Computed values

| compound | system | method | remark | result |
|---|---|---|---|---|
| clean (100) surface of TiN | reaction Et2S → C2H5S* + C2H5* (Et2S = diethyl sulfide), cell footprint 1.16 nm² | rev-vdW-DF2//r2SCAN+rVV10 | not checked against measurements | ΔE_rxn (separated reactants → adsorbed products, surface annealed) -1.25 eV |
| amorphous Ta2O5 film surface with an areal OH density of 4.7/nm² | H2 adsorbed on a full inhibitor layer of (dimethylamino)trimethylsilane (bound by SiMe3(NMe2) + H* → SiC3H9* + C2H7N; 3.9 per nm²), cell footprint 1.27 nm² | rev-vdW-DF2//r2SCAN+rVV10 | r2SCAN+rVV10 missed its lab check on layers' densities and losses; one patch of a glass that a learned potential made; the slab has a lower form | non-dissociative adsorption energy (negative if bound) -0.07 eV |
| amorphous InGaZnO4 of low density (5.24 g/cm³) | O atom (bonded to 2 In, 1 Ga and 1 Zn; 2.84 Å from the defect) at an O vacancy (charge 0; the missing O was bonded to 2 Ga and 1 Zn; nearest metals Zn at 1.5 Å, Ga at 1.5 Å, Ga at 2.6 Å, In at 3.3 Å and In at 3.8 Å) | DFT (r2SCAN) | such values missed their lab check; a learned potential made the glass; includes a lasting rearrangement of the glass | nuclear quadrupole coupling constant C_Q of ¹⁷O -1.90 MHz; EFG tensor asymmetry 0.64 |
| perovskite-structured LaScO3 | epitaxial (001) film, -2% in-plane biaxial strain, P21/m symmetry | r2SCAN+rVV10 | not checked against measurements | strain-induced energy change ΔE from the zero-stress state 51.2 meV per formula unit; average biaxial stress (+ tensile, − compressive) -6.4 GPa |